gallium nitride (GaN), neutral gallium monovacancy (VGa), supercell of 36 atoms / vdW-DF-cx / net spin moment of the cell: 2.967 μB / largest spin moment on one atom: 0.565 μB
Ga5P4As in I-4 / PET-OMat-S+D3(BJ) (machine-learned potential) / elastic constant C44: 62.22 GPa / Poisson's ratio (Hill average): 0.244 / Vickers hardness (empirical estimate): 7.260 GPa / longitudinal speed of sound in a polycrystal: 5.685 km/s / transverse speed of sound in a polycrystal: 3.307 km/s / elastic Debye temperature: 398.0 K